Simulation summary

Compound	Space group	System	Functional	Result
PtNi6Zn2	C2/m	(100) surface, 7.6 Å film	DFT (PBEsol)	γ_surf 2.12 J/m^2
tetragonal AuCuCs2I6	I4/mmm, no. 139	neutral Cs self-interstitial, supercell size: 30 atoms, reference: pure elements	DFT (PBEsol)	defect formation energy -1.20 eV
orthorhombic BiMg2PO6	Cmcm, no. 63	Bi-site Si, sublattice concentration 1/4	MS-PBEl	total magnetic moment per cell 1 μ_B; largest local magnetic moment (spin contribution) 0.277 μ_B
D0a Ni3Nb(001) surface	-	4.5 Å thin film	hybrid DFT (HSE06)	work function 4.14 eV